First-principles data

r2SCAN+rVV10//rev-vdW-DF2 predicts that BH2 adsorbed on Mo(321) precovered with 6.3 I per nm² (1.11 nm² cell) (remark: the same calculation in rev-vdW-DF2 missed its lab check on clean surfaces) has a formation energy (against BH3(g) and H2(g)) of -2.36 eV and a change in adsorption energy from the clean surface (positive if weaker) of 0.60 eV.

rev-vdW-DF2 predicts that Ru(CH3C(CH)C(CH2)CH3)(CO)3 adsorbed on Al/Ru-terminated RuAl(110) (remark: this method missed its lab check) has a formation energy (against Ru(s), CH4(g), H2O(g) and H2(g)) of 7.77 eV.

r2SCAN+rVV10//rev-vdW-DF2 predicts that H adatom on Ru(0001) already carrying 11.8 F atoms/nm² (slab area 1.02 × 10⁻¹⁴ cm² per cell) (remark: the same calculation in rev-vdW-DF2 missed its lab check on clean surfaces) has a formation energy (against H2(g)) of 0.04 eV and a change in adsorption energy from the clean surface (positive if weaker) of 0.77 eV.

optB88-vdW//rev-vdW-DF2 predicts that CH2CH2I on CH2CHCH2-precovered Rh(111) (3.0 CH2CHCH2/nm²) (slab area 1.01 × 10⁻¹⁴ cm² per cell) (remark: the same calculation in rev-vdW-DF2 missed its lab check on clean surfaces; the layer rearranges into a higher form than its reference, and a lower one may exist; an adsorbed state may be short-lived) has a formation energy (against CH4(g), HI(g) and H2(g)) of 1.08 eV.

r2SCAN+rVV10//rev-vdW-DF2 gives Ni(Me-amd) adsorbed on Si-terminated NiSi2(111) precovered with 5.2 CH3 per nm² (1.15 nm² cell, Me-amd: N,N'-dimethylacetamidinate) (remark: the same calculation in rev-vdW-DF2 missed its lab check on clean surfaces) a formation energy (against Ni(s), CH4(g), NH3(g) and H2(g)) of 3.24 eV and a change in adsorption energy from the clean surface (positive if weaker) of 0.43 eV.

optB88-vdW//rev-vdW-DF2 predicts that CH3CHCH3 on the Ni/Si-terminated NiSi(010) surface (b < a < c setting) (remark: the same calculation in rev-vdW-DF2 missed its lab check) has a formation energy (against CH4(g) and H2(g)) of 0.91 eV.

r2SCAN gives substitutional N on an O site near the amorphous HfO2/amorphous InGa3Zn2O8 interface (1.9 Å into the amorphous HfO2 from interface 1, at a site bonded to 3 Hf + 1 Zn, Fermi level at the VBM of amorphous InGa3Zn2O8, against N2 molecules and O2 molecules) (remark: one site in one model; includes a wider rearrangement of the stack; not checked against measurements) a formation energy (charge +2) of 1.91 eV and a formation energy (charge +1) of 3.23 eV.

r2SCAN predicts that substitutional Zn on an Si site near the amorphous SiO2/amorphous InGaZnO4 interface (5.7 Å into the amorphous SiO2 from interface 2, at a site bonded to 4 O, Fermi level at the VBM of amorphous InGaZnO4, against hcp Zn and Si) (remark: one site in one model; not checked against measurements) has a formation energy (charge 0) of 8.98 eV and a formation energy (charge -1) of 9.83 eV.